First-principles data

[r²SCAN+rVV10] AlN(0001) with 0.75 F per top-layer Al atom, surface Al atom (bonded to F and 3 N; 1.7 Å below the adsorbate-free surface's top heavy atom) beside intact adsorbed EtSH, adsorbate coverage of 1.00 per nm² (remark: the slab has an unscreened polarization field; a bond of the surface opens): bond length Al-F = 1.66 Å, shortest bond length Al-N = 1.89 Å, longest bond length Al-N = 1.91 Å